## AgMnSe2 in R3m, (11-20) surface, 3.7 Å film
r2SCAN results
remark: not the ground state
magnetic moment: 1.0 μ_B/atom

## Pd₇Ni₅, (100)-oriented slab, thickness ≈ 11 Å, Cu substituted for the outermost Ni
HSE06 results
remark: doubtful: the cells may be in different spin or electronic states, so their differences needn't come from the stated change
magnetic moment: 0.5 μ_B/atom

## NaRhF₆(0 0 1) surface in #225, 12.5 Å thick layer
PBEsol results
magnetic moment: 0.2 μ_B/atom

## MgMnBi₂S₄Br₂(1 1 0) surface in #12, 11.1 Å thick layer
HISS results
remark: not the ground state
magnetic moment: 0.5 μ_B/atom

## Eu2SeS3 in Imm2
r2SCAN results
magnetic moment: 2.0 μ_B/atom

## MoGaO₃(1 1 0) surface in #15, 13.4 Å thick layer
HISS results
remark: not the ground state
magnetic moment: 0.4 μ_B/atom

## Rh₃Ni(1 1 0) surface in #47, 6.5 Å thick layer
PBEsol results
magnetic moment: 0.2 μ_B/atom

## IrRhCoAl3 in P4mm
r2SCAN+rVV10 results
magnetic moment: 0.1 μ_B/atom

## CuZn₂P₂O₈(0 0 1) surface in #2, 6.1 Å thick layer
HSE06 results
magnetic moment: 0.1 μ_B/atom

## Co₂PtPd(1 1 0) surface in #123, 5.6 Å thick layer
PBEsol results
magnetic moment: 1.2 μ_B/atom

## Y₂CoAg in #123
HSE06 results
remark: doubtful
magnetic moment: 0.2 μ_B/atom

## VCrRu2 in P4/mmm
LDA results
magnetic moment: 0.6 μ_B/atom